r²SCAN with HSE06 band edges gives the Pt3La/a-SiO2 interface (remark: a learned potential made the glass; doubtful) a p-type barrier height of 5.66 eV.
r²SCAN+rVV10 with HSE06 band edges predicts that tetragonal W2B(101) on top of hexagonal Si3N4(10-10) (remark: this method failed a lab check: a barrier's change between two metals on one substrate) has an n-type barrier height of 3.67 eV and a p-type barrier height of 2.12 eV.
r²SCAN+rVV10 with HSE06 band edges gives the PdTe2/single-layer ZrSe3 contact (remark: this method failed a lab check: a barrier's change between two contacts, against spectra) an n-type barrier height of 0.403 eV and a p-type barrier height of 0.821 eV.
r²SCAN+rVV10 with HSE06 band edges predicts that B2 TbMg(100) on top of kesterite Cu2ZnSnS4(100) (remark: this method failed a lab check: a barrier's change between two metals on one substrate; 4f levels left out) has an n-type barrier height of 0.312 eV and a p-type barrier height of 1.02 eV.
r²SCAN+rVV10 with HSE06 band edges gives Fm-3m SrTe(100) on P42/mnm SnO2(100) a VBM of SrTe relative to SnO2 of 2.56 eV and a CBM of SrTe relative to SnO2 of 1.91 eV.
Experiment gives the interface of GaAs with Ga2O3 a valence band offset of 2.6 eV (GaAs's edge is the higher, film, oxide grown by MBE, internal photoemission) and a conduction band offset of 0.8 eV (Ga2O3's edge is the higher, film, oxide grown by MBE, internal photoemission). r²SCAN+rVV10 with HSE06 band edges gives cubic GaAs(110)/monoclinic Ga2O3(100) a VBM of GaAs relative to Ga2O3 of 2.83 eV and a CBM of GaAs relative to Ga2O3 of -0.0368 eV.
r²SCAN+rVV10 gives cubic CdSe(110) on a tetragonal Ba2ZrO4(110) substrate, coincidence cell 3 an interfacial work of separation of 0.646 J m-2, a minimum distance across the interface d_min of 2.19 angstrom and an interfacial dipole energy of 1.37 eV.
r²SCAN+rVV10 gives 1L-YOI/1L-WTeSe an Eb of 13.5 meV/Å^2, an interlayer distance of 3.69 angstrom and an interface dipole potential step of -0.0805 eV.
a dielectric-dependent hybrid+SOC gives the SrHfO3–LaScO3 heterointerface on KNbO3(001) (remark: this method failed a lab check: barrier for electrons) a CBM of LaScO3 relative to SrHfO3 of 0.419 eV.
r²SCAN+rVV10 predicts that a stack of two MoCl3 monolayers has a work of adhesion of 0.219 J m-2, a tangential interface stiffness (Kt) of 11.4 GPa/nm and a vertical gap between the layers' outermost atomic centres of 2.66 angstrom.
r²SCAN+rVV10 predicts that trigonal Sb2Te(0001) on a tetragonal Ga2AsP(001) [zincblende (100)] substrate, coincidence cell 4 has a minimum distance across the interface d_min of 2.67 angstrom and an interfacial dipole energy of -0.211 eV.
r²SCAN+rVV10 with HSE06 band edges gives 1L-Bi2Te3/1L-InSe (remark: this method failed a lab check: barrier for holes) a VBM of InSe relative to Bi2Te3 of -0.809 eV.
HSE06+SOC predicts that InAs/Zn0.625Cd0.375S0.0625Se0.625Te0.3125 on InAs(110) (remark: this method failed a lab check: barrier for electrons) has a CBM of Zn0.625Cd0.375S0.0625Se0.625Te0.3125 relative to InAs of 0.564 eV.
r²SCAN+rVV10 gives hexagonal Ti2AlC(0001) on a cubic BAs(110) substrate (remark: this method failed a lab check: work of separation) an interfacial work of separation of 3.71 J m-2.
r²SCAN+rVV10 gives Pm-3m PrCd(110) on Pm-3m SrTiO3(110) a minimum distance across the interface d_min of 2.42 angstrom and an interfacial dipole energy of -0.421 eV.
r2SCAN meta-GGA predicts that Ti5NbC3 (C2/m, monoclinic) has a magnetization M of 0.00 μB per atom.
a dielectric-dependent hybrid+SOC predicts that SrSnO3/SrTi0.25Ge0.75O3 on AgTaO3(001) (remark: this method failed a lab check: barrier for electrons) has a CBM of SrTi0.25Ge0.75O3 relative to SrSnO3 of 0.274 eV.
r²SCAN+rVV10 with HSE06 band edges gives rhombohedral NaRhO2(0001)/tetragonal CuGaSe2(101) a VBM of NaRhO2 relative to CuGaSe2 of 0.214 eV and a CBM of NaRhO2 relative to CuGaSe2 of 2.10 eV.
r²SCAN+rVV10 with HSE06 band edges predicts that cubic GeTe(100)/cubic AgSbF6(100) has a VBM of GeTe relative to AgSbF6 of 2.79 eV and a CBM of GeTe relative to AgSbF6 of -0.264 eV.
r²SCAN+rVV10 gives TiO2(112) (I41/amd) on a triclinic HfZrO4(001) [baddeleyite (001)] substrate an interfacial work of separation of 2.33 J m-2, a minimum distance across the interface d_min of 1.92 angstrom and an interfacial dipole energy of 0.399 eV.
r²SCAN+rVV10 predicts that Rh(111) bonded to Sr-terminated orthorhombic perovskite-structured SrHfO3(010) has an interfacial distance of 2.31 angstrom.
As measured, Cu on CuGaS2 has a Schottky barrier for holes of 0.9 eV (effective, ideality factor 1.5, I/V). r²SCAN+rVV10 with HSE06 band edges predicts that Fm-3m Cu(111) on I-42d CuGaS2(101) (remark: this method failed a lab check: a barrier's change between two metals on one substrate) has an n-type barrier height of 1.19 eV and a p-type barrier height of 0.995 eV.
r²SCAN+rVV10 gives orthorhombic Fe3C(010) on a tetragonal GeO2(101) substrate a minimum distance across the interface d_min of 1.87 angstrom and an interfacial dipole energy of -0.967 eV.
a dielectric-dependent hybrid+SOC gives the CaHfO3–Na0.5Ag0.5TaO3 heterointerface on KTaO3(001) a VBM of CaHfO3 relative to Na0.5Ag0.5TaO3 of -0.785 eV, a calculated band gap Eg of CaHfO3 of 6.70 eV and a calculated band gap Eg of Na0.5Ag0.5TaO3 of 3.53 eV.